First-principles data

Calculations on the reaction Sc(cyclo[C(CH2)CHCHCHCH])(MeCp)2* → Sc(MeCp)2* + cyclo[C(CH2)CHCHCHCH]* on Al/Sc-terminated Al3Sc(111) with rev-vdW-DF2 (remark: the surface itself rearranges) yield a d(Sc–C) at the transition state for the bond being cleaved of 4.06 angstrom, an abs(ν_imag) at the TS, rigid slab of 35 cm^-1, a Bader charge on the adsorbate in the transition state (net) of -1.20 e and a ZPVE correction to the forward barrier height of -0.01 eV.